First-principles data

Task: estimate the PBEsol+DMFT result for Pt at the Ni position in NiZrGeAs [P4/nmm, No. 129] (substitution level 1/8).
Answer: largest paramagnetic-state d-shell local moment at long times 0.198 Bohr magnetons and largest unscreened (instantaneous) d-shell local moment 0.989 Bohr magnetons

Task: estimate the optB88-vdW result for a neutral vacancy on the Sc sublattice (site 3 of 3) in YSc3Al4N8 [Cm, No. 8] (vs. pure elements, 64 atoms/cell) (remark: doubtful: it includes the strain energy of another functional's geometry).
Answer: ΔE_f 8.49 eV

Task: estimate the BLYP result for Se at the O position (3-fold site) in K2Li2RhO4 [C2/m, No. 12] (substitution level 1/16) (remark: doubtful: it includes the strain energy of another functional's geometry).
Answer: substitution energy E_sub 2.86 eV

Task: estimate the PBEsol result for a thin film exposing the (001) face of MoRu6 (parent-cubic {210} orientation, thickness of about 12 Å, with replacement of the outermost ruthenium by nickel).
Answer: average DOS within approximately ±0.2 eV of the Fermi level 1.087 states/eV per atom